Calculated properties

BeLa$_3$AlS$_7$ in No. 173, P substituting for S (site 1 of 3), 1 in every 28 substituted by DD-RSH-CAM => calculated largest energy gap near the Fermi level 1.678 eV, calculated energy separation between the highest filled and lowest empty states 1.122 eV, M$_{tot}$ per cell 1 μ_B, largest atomic spin magnetic moment 0.318 μ_B